Calculated properties

## C6H10Br2HgN2S4 in P-1
r2SCAN+rVV10 results
N 2p orbital occupancy per atom: 3.6
nitrogen 2p band centre (filled states only, valence band top at zero): -5.92 eV
H 1s orbital occupancy per atom: 0.6
hydrogen 1s band centre (filled states only, valence band top at zero): -5.85 eV
Hg 5d orbital occupancy per atom: 10
mercury 5d band centre (filled states only, valence band top at zero): -5.59 eV

## Mg6PdO8 in Fm-3m
DFT (r2SCAN) results
Pd 4d orbital occupancy per atom: 7.9
palladium 4d band centre (filled states only, valence band top at zero): -3.27 eV
O 2p orbital occupancy per atom: 5.3
oxygen 2p band centre (filled states only, valence band top at zero): -2.17 eV

## Cs3Np3ZrS8 in R-3m
r2SCAN+rVV10 results
S 3p orbital occupancy per atom: 4.7
sulfur 3p band centre (filled states only, valence band top at zero): -3.43 eV

## CuCrTiS4 in P2/m
DFT (r2SCAN) results
S 3p orbital occupancy per atom: 4.7
occupied S 3p band center relative to the Fermi level: -3.76 eV

## MgMnO(AsO4) in P2_12_12_1
r2SCAN+U results
Mn 3d orbital occupancy per atom: 4.9
manganese 3d band centre (filled states only, valence band top at zero): -3.59 eV
As 4s orbital occupancy per atom: 0.5
arsenic 4s band centre (filled states only, valence band top at zero): -9.64 eV
As 4p orbital occupancy per atom: 1.2
arsenic 4p band centre (filled states only, valence band top at zero): -5.90 eV

## SrCaCuGe3 in Fmmm
DFT (r2SCAN) results
Cu 3d orbital occupancy per atom: 9.8
occupied Cu 3d band center relative to the Fermi level: -3.38 eV
Ge 4s orbital occupancy per atom: 1.5
occupied Ge 4s band center relative to the Fermi level: -8.85 eV
Ge 4p orbital occupancy per atom: 3.4
occupied Ge 4p band center relative to the Fermi level: -2.75 eV

## RbAsF6 in R-3
DFT (r2SCAN) results
Rb 4p orbital occupancy per atom: 6.0
rubidium 4p band centre (filled states only, valence band top at zero): -5.85 eV
As 4s orbital occupancy per atom: 0.6
arsenic 4s band centre (filled states only, valence band top at zero): -8.24 eV
As 4p orbital occupancy per atom: 0.9
arsenic 4p band centre (filled states only, valence band top at zero): -4.37 eV

## Ca2ZrWO6 in P2_1/c
r2SCAN+U results
Zr 4d orbital occupancy per atom: 1.9
zirconium 4d band centre (filled states only, valence band top at zero): -5.18 eV
W 5d orbital occupancy per atom: 3.6
tungsten 5d band centre (filled states only, valence band top at zero): -4.17 eV
O 2p orbital occupancy per atom: 5.1
oxygen 2p band centre (filled states only, valence band top at zero): -4.27 eV

## La3Ni6P5 in Pmmn
DFT (r2SCAN) results
La 5d orbital occupancy per atom: 2.4
La 4f orbital occupancy per atom: 0.2
occupied La 4f band center relative to the Fermi level: -2.09 eV
Ni 3d orbital occupancy per atom: 8.9
occupied Ni 3d band center relative to the Fermi level: -2.06 eV
P 3p orbital occupancy per atom: 3.8

## YZr5In6 in Immm
DFT (r2SCAN) results
Y 4d orbital occupancy per atom: 2.2
occupied Y 4d band center relative to the Fermi level: -2.00 eV
Zr 4d orbital occupancy per atom: 3.1
occupied Zr 4d band center relative to the Fermi level: -1.53 eV
In 5s orbital occupancy per atom: 1.1
occupied In 5s band center relative to the Fermi level: -6.08 eV

## CrNi2Pt in I-4m2
DFT (r2SCAN) results
Cr 3d orbital occupancy per atom: 5.0
occupied Cr 3d band center relative to the Fermi level: -2.25 eV
Ni 3d orbital occupancy per atom: 8.8
occupied Ni 3d band center relative to the Fermi level: -1.85 eV
Pt 5d orbital occupancy per atom: 8.9
occupied Pt 5d band center relative to the Fermi level: -4.18 eV

## C15H13NO7S in P-1
r2SCAN+rVV10 results
N 2p orbital occupancy per atom: 1.9
nitrogen 2p band centre (filled states only, valence band top at zero): -7.76 eV
S 3p orbital occupancy per atom: 1.5
sulfur 3p band centre (filled states only, valence band top at zero): -7.10 eV

## Pd8In2As in P4/mmm
DFT (r2SCAN) results
Pd 4d orbital occupancy per atom: 9.3
occupied Pd 4d band center relative to the Fermi level: -2.74 eV
In 5s orbital occupancy per atom: 1.1
occupied In 5s band center relative to the Fermi level: -5.99 eV
In 5p orbital occupancy per atom: 1.9
occupied In 5p band center relative to the Fermi level: -3.63 eV

## Ag14Mg2Te9 in P-1
r2SCAN+rVV10 results
Ag 4d orbital occupancy per atom: 9.9
silver 4d band centre (filled states only, valence band top at zero): -4.56 eV
Te 5s orbital occupancy per atom: 1.8
tellurium 5s band centre (filled states only, valence band top at zero): -11.78 eV
Te 5p orbital occupancy per atom: 4.9
tellurium 5p band centre (filled states only, valence band top at zero): -3.17 eV

## Mn(H2PO4)2·2H2O in P2_1/c
r2SCAN+U+rVV10 results
O 2p orbital occupancy per atom: 5.0
oxygen 2p band centre (filled states only, valence band top at zero): -4.50 eV

## SrMg2Al in Cmcm
DFT (r2SCAN) results
Al 3p orbital occupancy per atom: 3.7
occupied Al 3p band center relative to the Fermi level: -1.55 eV

## C14H16FN5O3 in P-1
r2SCAN+rVV10 results
C 2p orbital occupancy per atom: 2.6
carbon 2p band centre (filled states only, valence band top at zero): -5.71 eV
H 1s orbital occupancy per atom: 0.6
hydrogen 1s band centre (filled states only, valence band top at zero): -6.71 eV
O 2p orbital occupancy per atom: 4.5
oxygen 2p band centre (filled states only, valence band top at zero): -3.81 eV

## Y3PdZn3Si2 in P-62m
DFT (r2SCAN) results
Y 4d orbital occupancy per atom: 2.3
occupied Y 4d band center relative to the Fermi level: -2.37 eV
Pd 4d orbital occupancy per atom: 9.4
occupied Pd 4d band center relative to the Fermi level: -3.26 eV
Zn 3d orbital occupancy per atom: 10
occupied Zn 3d band center relative to the Fermi level: -7.27 eV

## Sc3Sn in I4/mmm
DFT (r2SCAN) results
Sc 3d orbital occupancy per atom: 1.9
occupied Sc 3d band center relative to the Fermi level: -1.11 eV
Sn 5s orbital occupancy per atom: 1.4
occupied Sn 5s band center relative to the Fermi level: -7.77 eV
Sn 5p orbital occupancy per atom: 3.4
occupied Sn 5p band center relative to the Fermi level: -2.54 eV

## C5H16N2O11S2U in P-1
r2SCAN+rVV10 results
S 3p orbital occupancy per atom: 1.2
sulfur 3p band centre (filled states only, valence band top at zero): -5.87 eV

## Tl2Ni3PdSe6 in P-3m1
DFT (r2SCAN) results
Tl 6s orbital occupancy per atom: 1.9
thallium 6s band centre (filled states only, valence band top at zero): -5.44 eV
Tl 6p orbital occupancy per atom: 1.2
Ni 3d orbital occupancy per atom: 8.7
nickel 3d band centre (filled states only, valence band top at zero): -1.89 eV
Pd 4d orbital occupancy per atom: 8.7

## TiIrPdZn in I-4m2
DFT (r2SCAN) results
Zn 3d orbital occupancy per atom: 10
occupied Zn 3d band center relative to the Fermi level: -7.45 eV

## Sc5FeZn4 in P4/mmm
DFT (r2SCAN) results
Sc 3d orbital occupancy per atom: 2.1
occupied Sc 3d band center relative to the Fermi level: -1.52 eV
Fe 3d orbital occupancy per atom: 6.8
occupied Fe 3d band center relative to the Fermi level: -1.96 eV
Zn 3d orbital occupancy per atom: 9.9
occupied Zn 3d band center relative to the Fermi level: -7.23 eV

## ThOsSi3 in I4mm
DFT (r2SCAN) results
Si 3p orbital occupancy per atom: 2.6
occupied Si 3p band center relative to the Fermi level: -4.05 eV